Computed values

When a Zn atom (bonded to 4 O; 2.28 Å from the defect) at interstitial H (charge -1; as a hydroxyl; nearest metals Zn at 2.3 Å, In at 2.5 Å, In at 2.6 Å, In at 2.7 Å and In at 2.9 Å) in amorphous InGaZnO4 quenched at 270 K/ps is calculated with LAK on r2SCAN geometries (remark: such values missed their lab check; a learned potential made the glass; metals trap two of the electrons, and in HSE06 such forms are almost never as stable as charge +1), the ⁶⁷Zn quadrupolar coupling constant C_Q is 28.3 MHz.